CCSD(T)//PBE0-D3(BJ) gives the gas-phase reaction InF → In + F (remark: not checked against measurements; spin-orbit coupling is treated only roughly) a bond dissociation enthalpy (BDE) at 298 K of 516.4 kJ mol⁻¹. LAK on r2SCAN geometries predicts that an O atom (neighbours Ga at 2.10 Å (which has 4 O), In at 2.13 Å (5 O), In at 2.13 Å (6 O), In at 2.19 Å (6 O); 3.84 Å from the defect) at interstitial H (charge -1; as H on metal; nearest metals Ga at 1.7 Å, Zn at 1.8 Å, Zn at 2.1 Å, Zn at 3.3 Å and Ga at 3.7 Å) in amorphous InGaZnO4 of low density (5.53 g/cm³) (remark: such values missed their lab check; a learned potential made the glass; usually not the lowest form at this charge; includes a lasting rearrangement of the glass) has a ¹⁷O quadrupole coupling C_Q (eQV_zz/h) of -1.80 MHz and a ηQ of 0.45. ωB97X-D3(BJ) gives gaseous In(NH2)2⁺ (singlet, cation of: diamidoindium) a zero-point vibrational energy of 1.368 eV, a harmonic frequency of the softest vibrational mode of 145 1/cm and a maximum harmonic wavenumber ν̃_max of 3675 1/cm. ωB97X-D3(BJ) predicts that gaseous SiF(OH)2 (name: fluorodihydroxosilicon) has a silicon–fluorine distance of 1.600 Å, a Si–O distance (center to ligand) of 1.644 Å, a F-Si-O bond angle (min.) of 106 deg, a maximum F-Si-O angle of 111 deg and an O–Si–O angle of 108 deg. one-shot HSE06 on r2SCAN+rVV10 orbitals and geometries gives a free-standing (100) film of 6 cation layers cut from antipolar orthorhombic (Pbca) HfO2 (indexed on a 10.0 × 5.2 × 5.0 Å cell, at -1.5% biaxial strain, bare) (remark: not checked against measurements) a surface energy γ (mean of both faces, relative to the equally strained crystal) of 2.03 J m-2, an E − E_bulk(monoclinic P21/c, unstrained) of 617.6 meV per cation and an energy of the equally strained parent crystal relative to the unstrained bulk monoclinic (P21/c) phase of 79.8 meV per cation. harmonic transition-state theory on rev-vdW-DF2 gives CH3CH2I* → CH2CH2I* + H* on Mo(110) precovered with 2.7 CH2CHCH2/nm² (1.12 nm² surface supercell) (remark: this method missed its lab check on clean surfaces' barriers; the barrier may be too high, as the path starts above the reactants' lowest state; the saddle is mainly another motion than the bond's breaking; further bonds break past the saddle) a lg(k_fwd/s⁻¹) at 200 °C of 9.2, a lg(k_fwd/s⁻¹) at 300 °C of 9.7, a lg(k_fwd/s⁻¹) at 400 °C of 10.1 and a log₁₀(k_−1/s⁻¹), reverse step, per site with θ = 1 for each reacting adsorbate, T = 300 °C of 10.3. r2SCAN ΔSCF gives Ge on Si's site next to interstitial Na in diamond cubic Si (Fd-3m) (charge +1, atom: Ge with 4 Si at 2.35 to 2.48 Å and 1 Na at 2.51 Å, part of the defect) (remark: such values missed their lab check; one k-point can split like atoms by about 0.3 eV) a Ge 2p core-level binding energy shift relative to substitutional Ge on the Si site in charge state 0 of 0.50 eV, an initial-state term of ΔEB(Ge 2p) (reference: Ge on the Si site, defect charge 0) of 0.54 eV and a final-state relaxation contribution to the Ge 2p BE shift (reference: Ge on the Si sublattice at charge 0) of -0.04 eV. r2SCAN gives the 60° perfect dislocation in Ge (Fd-3m) (Burgers vector 1/2⟨110⟩, line along ⟨110⟩, glide plane (111), core structure: glide set, with a 5/7 ring and a single period, dipole array with cores 20 Å apart) (remark: the same calculation in HSE06 missed its lab check; the cell has little or no gap, so it may not be converged; bands overlap or are partly filled) an E_HOMO − E_VBM(bulk), with bulk Eg = 0.34 eV of 0.04 eV and a lowest empty electronic level referenced to the bulk Ev (Eg,bulk = 0.34 eV) of 0.03 eV. rev-vdW-DF2 predicts that SiHF(ads) → SiH(ads) + F(ads) on tetragonal MoSi2(110) (Mo/Si termination) (remark: not checked against measurements) has a surface reaction energy ΔE, each adsorbate in its own cell of 0.29 eV. transition-state theory on optB88-vdW//r2SCAN+rVV10 predicts that the reaction [C2H3O2]* + Hf(MeCp)2Me2 → Me* + [C2H3O2]Hf(MeCp)2Me (Hf(MeCp)2Me2 = dimethylbis(methylcyclopentadienyl)hafnium) at a full inhibitor layer of acetic acid (bound by AcOH + NH2* → C2H3O2* + NH3; 4.3 per nm²), less one molecule per cell, on amorphous Si3N4 with 4.3 NH2 and 4.3 NH per 100 Å² of surface (surface cell area 1.16 nm², p = 10 Pa) (remark: not checked against measurements; crowded by its periodic images; from a constrained structure, not a true saddle; its edge-sharing tetrahedra may be unusually reactive; one patch of a glass that a learned potential made; the slab has a lower form; with estimated vibrations) has a log10 of the site-normalized net reaction rate in s⁻¹ at 150 °C, with competing channels neglected of -10.1, a log10 of the site-normalized net reaction rate in s⁻¹ at 250 °C, with competing channels neglected of -8.6 and a log10 of the site-normalized net reaction rate in s⁻¹ at 350 °C, with competing channels neglected of -7.6. scalar-relativistic Hartree-Fock gives an isolated pair of neutral Br and Sn atoms (lowest electronic state found, relative to the separate atoms) (remark: not checked against measurements) an interatomic potential at 0.3 Å of 10428.4 eV, an interatomic potential at 0.35 Å of 7089.1 eV, an interatomic potential at 0.4 Å of 5012.5 eV, an interatomic potential at 0.45 Å of 3527.3 eV, an interatomic potential at 0.5 Å of 2553.4 eV and an interatomic potential at 0.6 Å of 1451.1 eV. harmonic transition-state theory on optB88-vdW//rev-vdW-DF2 predicts that the reaction cyclo[C(CHC)CH(O)CHCCCH]* → cyclo[C(CH)CH(O)CHCCCH]* + C* on Ru(10-11) (remark: the same calculation in rev-vdW-DF2 missed its lab check on barriers) has a lg(k_fwd/s⁻¹) at 200 °C of 0.5, a lg(k_fwd/s⁻¹) at 300 °C of 2.7, a lg(k_fwd/s⁻¹) at 400 °C of 4.2 and a log₁₀(k_−1/s⁻¹), reverse step, per site with θ = 1 for each reacting adsorbate, T = 300 °C of 0.0.